When ScSi (Cmcm, no. 63) (Sc-rich by 0.2 at.%) is calculated with r²SCAN + transition-state theory with r²SCAN vibrations (remark: this method missed its lab check on diffusion in compounds; a lower path may exist), the Arrhenius activation energy at 300 °C of the net-transport (not tracer) diffusivity of Si (along a) is 3.31 eV, the log10 of the net-transport (not tracer) diffusivity of Si in cm²/s at 100 °C (along a) is -46.8, the log10 of the net-transport (not tracer) diffusivity of Si in cm²/s at 300 °C (along a) is -31.2, the log10 of the net-transport (not tracer) diffusivity of Si in cm²/s at 400 °C (along a) is -26.9, the prefactor of the net-transport (not tracer) diffusivity of Si (along a) is 0.007 cm²/s and the activation volume of the net-transport (not tracer) diffusivity of Si (along a) is 0.90 atomic volumes.
When the gas-phase abstraction SiCl(CH3)3 + SiH3 → Si(CH3)3 + SiH3Cl is calculated with transition-state theory with Eckart tunneling on r²SCAN-D4//ωB97X-D3(BJ), the log10 of the rate constant in cm³ molecule⁻¹ s⁻¹ (100 °C, high-pressure limit) is -25.4, the log10 of the rate constant in cm³ molecule⁻¹ s⁻¹ (200 °C, high-pressure limit) is -22.9, the log10 of the rate constant in cm³ molecule⁻¹ s⁻¹ (300 °C, high-pressure limit) is -21.2 and the log10 of the rate constant in cm³ molecule⁻¹ s⁻¹ (400 °C, high-pressure limit) is -20.0.
When a parallel bilayer of BN midway between Ab Bc and Ab Ca stacking (layers pressed together at 8 GPa, registry given from bottom to top, anions as capital letters) is calculated with HSE06-D3(BJ) on r²SCAN+rVV10 geometries (remark: not checked against measurements; sensitive to the layer spacing, which this method didn't relax), the energy (enthalpy) relative to Ab Bc stacking is 13.56 meV per unit cell.
We ran transition-state theory on optB88-vdW//r²SCAN+rVV10 (no better than guessing on published processes) on the initial uptake of bis(ethylcyclopentadienyl)ruthenium after the inhibitor bis(dimethylamino)dimethylsilane (100 Pa; a layer with a one-molecule gap in each cell wherever it stays, which leaves SiOCH with none) on bare Cu(111) versus methylated amorphous SiO2 (a model of SiOCH), with 2.8 Si-CH3 and 1.4 OH per nm² (at 10 Pa precursor) (remark: r2SCAN+rVV10 missed its lab check on sticking probabilities; first steps on ideal surfaces, not a film's selectivity; one patch of a glass that a learned potential made; the limits are for a further step that takes 1 s or no time; the slab may have a lower form; this approach missed its lab check on selectivity; uptake on Cu(111) may be too high; uptake on SiOCH may be too high) and found that its lower limit of log10 of the uptake rate on Cu(111) over that on SiOCH (150 °C) is 9.4, its lower limit of log10 of the uptake rate on Cu(111) over that on SiOCH (250 °C) is 9.8, its lower limit of log10 of the uptake rate on Cu(111) over that on SiOCH (350 °C) is 7.6, its upper limit of log10 of the uptake rate on Cu(111) over that on SiOCH (150 °C) is 18.1, its upper limit of log10 of the uptake rate on Cu(111) over that on SiOCH (250 °C) is 13.2 and its upper limit of log10 of the uptake rate on Cu(111) over that on SiOCH (350 °C) is 10.4.
When a V_{Y}-F_{O} pair in cubic Y2O3 (energetically preferred configuration in each charge state) is calculated with hybrid DFT (HSE06) (remark: not checked against measurements), the change in formation energy at a hydrostatic volume change of -1.5% (charge -2, Fermi level at the valence band top) is 146 meV, the change in formation energy at a hydrostatic volume change of +1.5% (charge -2, Fermi level at the valence band top) is -158 meV, the change in formation energy at -2% biaxial strain in the (001) plane in the most favourable orientation (charge -2, Fermi level at the valence band top) is 48 meV, the change in formation energy at +2% biaxial strain in the (001) plane in the most favourable orientation (charge -2, Fermi level at the valence band top) is -413 meV, the change in formation energy at -1% strain under uniaxial stress along [110] in the most favourable orientation (charge -2, Fermi level at the valence band top) is -25 meV and the change in formation energy at +1% strain under uniaxial stress along [110] in the most favourable orientation (charge -2, Fermi level at the valence band top) is -104 meV.
We ran DFT (r2SCAN) on an O_{N}-O_{N} pair in AlN (charge state -2) (remark: such values missed their lab check, which had only other elements) and found that its initial-state Al 2p binding-energy shift from the perfect crystal (one atom 3.4 Å from the defect's centre) is -1.34 eV and its initial-state Al 2p binding-energy shift from the perfect crystal (one atom 4.4 Å from the defect's centre) is -1.12 eV.
We ran RPBE on Nb (Im-3m, no. 229) (under (123)[11-1] shear, all other stress components relaxed) (remark: not checked against measurements) and found that its engineering shear strain at the peak stress is 24.5 %.
We ran harmonic transition-state theory on RPBE//rev-vdW-DF2 on BH2I* dissociation to BH2* + I* at the (321) surface of molybdenum (remark: no saddle was found on the path) and found that its log10 of the backward rate constant in s⁻¹ (300 °C, per site at unit coverages) is 0.0 and its log10 of the reaction probability per collision from the gas (300 °C) is 0.0.
When B on Si's site next to interstitial C in 4H-SiC (P63mc) (4H polytype, charge 0, spin 1/2, on the hexagonal site of Si, about Cs symmetry) is calculated with r²SCAN on HSE06 geometries, the net spin on all the B atoms is -0.01 electrons, the net spin on all the C atoms is 0.79 electrons and the net spin on all the Si atoms is 0.22 electrons.
We ran LAK on r²SCAN geometries on a Ga atom (bonded to 4 O; 2.39 Å from the defect) at interstitial H (charge -1; as a hydroxyl; nearest metals Ga at 2.4 Å, Zn at 2.5 Å, Zn at 2.5 Å, Ga at 2.8 Å and In at 3.0 Å) in amorphous In-Ga-Zn-O (In:Ga:Zn = 1:4:1) (remark: such values missed their lab check; a learned potential made the glass; it may ionize in a larger cell; metals trap two of the electrons, and in HSE06 such forms are almost never as stable as charge +1) and found that its quadrupole coupling C_Q of ⁷¹Ga is 12.2 MHz.
We ran RPBE//rev-vdW-DF2 on the reaction Ni(acac)2* → Ni(CH3C(O)CC(CH3)O)(acac)* + H* on Al/Ni-terminated NiAl(110) precovered with 12.2 Al per nm² (1.64 nm² cell, acac: acetylacetonate) (remark: an adsorbed state may be short-lived) and found that its activation barrier from the adsorbed reactant is 1.44 eV.
When a parallel bilayer of WS2 sliding from AbA BcB to AbA CaC stacking (at -4% biaxial strain, sites lettered from the bottom, anions in capitals) is calculated with optB86b-vdW (remark: the same calculation in r2SCAN+rVV10 missed its lab check; sensitive to the choice of valence shells), the width of a shear domain wall (Frenkel-Kontorova model) is 5.08 nm.
We ran PBE0-D3(BJ) on the gas-phase reaction Zr(NMe2)3(StBu) → Zr(NMe2)3(SH) + Me2C=CH2 (remark: not checked against measurements) and found that its reaction enthalpy at 298 K is 72.1 kJ/mol and its reaction entropy at 298 K and 1 bar is 199 J/(mol K).
When Zr_{Ga} in CuAu-I GaAlAs2 (alloy with ordered site occupancies) is calculated with hybrid DFT (HSE06), the distance from the Zr atom to its nearest neighbour, As (charge +1) is 2.58 Å, the displacement of the Zr atom from the lattice site (charge +1) is 0.04 Å, the distance from the Zr atom to its nearest neighbour, As (charge 0) is 2.59 Å and the displacement of the Zr atom from the lattice site (charge 0) is 0.03 Å.
When wurtzite AlN with B on 16.7% of the cation sites (stress-free, one quasi-random Al40B8N48 cell) is calculated with r²SCAN+rVV10, the volume per cation site is 19.10 Å³, the c/a ratio is 1.604 and the mean internal parameter u is 0.3813.
We ran LAK ΔSCF on r²SCAN geometries on an In atom (with a share of the trapped electrons; neighbours O at 2.07, 2.19, 2.19, 2.23 and 2.41 Å; nearest metal In at 2.84 Å; 3.82 Å from the defect) at an O vacancy holding one H (charge -1; as H on metal; the missing O was bonded to 2 In and 1 Zn; nearest metals In at 1.9 Å, In at 2.0 Å, In at 2.6 Å, Ga at 3.2 Å and Ga at 3.3 Å) in amorphous InGaZnO4 quenched at 270 K/ps (remark: not checked against measurements; a learned potential made the glass; metals trap two of the electrons, and in HSE06 such forms are almost never as stable as charge +1; includes a lasting rearrangement of the glass; without the cell's charged background, about 0.2 eV higher per unit of positive charge) and found that its core-level In 3d binding-energy shift (relative to its element's mean in the defect-free film) is -0.59 eV.